Computed values

Task: estimate the r²SCAN result for the rhombohedral Re5WZr3 (01-18) surface (space group R-3m, rhombohedral).
Answer: surface energy 3.01 J/m²

Q: What does r²SCAN give for the orthorhombic W2UK2O10 (001) surface (space group Pnma, orthorhombic)?
A: The surface energy is 0.39 J/m².

Task: estimate the r²SCAN result for the (021) surface of Hf3SnO8 (space group P2).
Answer: surface energy 1.61 J/m²

Task: estimate the r2SCAN+U+rVV10 result for the (011) surface of Cu2(SeO2)(SeO4)2 (space group P1).
Answer: surface energy 0.40 J/m²

Task: estimate the r2SCAN+U+rVV10 result for the orthorhombic GaCu6O8 (001) surface (space group Immm, orthorhombic) (remark: may be polar).
Answer: surface energy 1.11 J/m²

Q: What does r²SCAN give for the cubic Zn4Zr (100) surface (space group Fm-3m, cubic)?
A: The surface energy is 1.61 J/m².

Q: What does r²SCAN give for the (11-24) surface of BaCuGa (space group P63/mmc)?
A: The surface energy is 0.63 J/m².

Q: What does r²SCAN give for the orthorhombic ZnNiLa (100) surface (space group Pnma, orthorhombic) (non-spin-polarized)?
A: The surface energy is 1.15 J/m².

Task: estimate the r2SCAN+rVV10 result for the orthorhombic W6TaFeSe16 (100) surface (space group Amm2, orthorhombic).
Answer: surface energy 0.19 J/m²

Q: What does r²SCAN give for the orthorhombic BeGeSi2As2 (010) surface (space group Cmc2_1, orthorhombic)?
A: The surface energy is 0.51 J/m².

Task: estimate the r²SCAN result for the tetragonal Ga6Be2PtIr7 (114) surface (space group P4mm, tetragonal).
Answer: surface energy 1.60 J/m²

Task: estimate the r²SCAN result for the tetragonal Cu6Cs2S5 (107) surface (space group I4/mmm, tetragonal).
Answer: surface energy 0.26 J/m²

Task: estimate the r²SCAN result for the (10-14) surface of SrLaGaTiO6 (space group R3).
Answer: surface energy 1.27 J/m²

Q: What does r²SCAN give for the cubic Cu7SrO12 (110) surface (space group Im-3, cubic)?
A: The surface energy is 1.04 J/m².

Task: estimate the r2SCAN+rVV10 result for the trigonal Sc2O (0001) surface (space group P-3m1, trigonal).
Answer: surface energy 1.64 J/m²

Q: What does r²SCAN give for the trigonal Sn12CdSr3O16 (11-20) surface (space group P3, trigonal)?
A: The surface energy is 0.42 J/m².

Q: What does r²SCAN give for the (0001) surface of Sc2Zr5O13 (space group R3)?
A: The surface energy is 1.08 J/m².

Q: What does r²SCAN give for the orthorhombic PbCs2Te2 (010) surface (space group Ibam, orthorhombic)?
A: The surface energy is 0.12 J/m².

Q: What does r²SCAN give for the tetragonal Rh2NiTi (110) surface (space group P4/mmm, tetragonal)?
A: The surface energy is 2.52 J/m².

Q: What does r²SCAN give for the C15 Co2Nb (211) surface?
A: The surface energy is 2.78 J/m².

Task: estimate the r2SCAN+rVV10 result for the triclinic Ga2ZnTeSe3 (101) surface (space group P1, triclinic).
Answer: surface energy 0.57 J/m²

Q: What does r²SCAN give for the hexagonal Ni6MoNb (20-21) surface (space group P-6m2, hexagonal) (non-spin-polarized)?
A: The surface energy is 2.51 J/m².

Task: estimate the PBEsol result for the (111) surface of TiRe (space group Pm-3m).
Answer: surface energy 3.22 J/m²

Q: What does r²SCAN give for the cubic pyrochlore terbium pyrogermanate (110) surface (remark: may be polar)?
A: The surface energy is 1.64 J/m².